Simulation summary

formula; system; method; remark; initial-state O 1s binding-energy shift (relative to its element's mean in the defect-free film) [eV]; initial-state O 1s binding-energy shift (relative to the same atom without the defect) [eV]
InGaZnO4 (amorphous, quench rate = 3 K/ps); "O atom (of a hydroxyl; neighbours Ga at 1.98 Å (which has 5 O), Ga at 2.04 Å (5 O), Zn at 2.40 Å (5 O); H at 0.963 Å; 0.96 Å from the defect) at interstitial H (charge -1; as a hydroxyl; nearest metals Ga at 2.6 Å, Ga at 2.6 Å, Zn at 3.1 Å, Zn at 3.1 Å and Zn at 3.2 Å)"; r2SCAN; "not checked against measurements; a learned potential made the glass; metals trap two of the electrons, and in HSE06 such forms are almost never as stable as charge +1; includes a lasting rearrangement of the glass; without the cell's charged background, about 0.2 eV higher per unit of positive charge; with the core hole its sign may differ"; 0.77; 1.16